At the r2SCAN+U level, K2UBr2Cl4 (C2/m) shows a magnetisation of 0.077 T.

According to r²SCAN, LaAl3Si2 (P6/mmm) has a quadrupole coupling size (Al) of 0.517 MHz, a highest NQR line (Al) of 0.146 MHz, a field gradient Vzz (Si) of 0.77 ×10²¹ V/m² and a field gradient's asymmetry (Si) of 0.00.